Computed values

Calculations on TlBiF4 in P4/mmm, no. 123 with PBEsol yield a formation energy from the elements of -2.22 eV atom⁻¹. With PET-OMat-S (machine-learned potential), we obtain for NaSrSeCl in R3m, no. 160 a bulk modulus K of 20 GPa.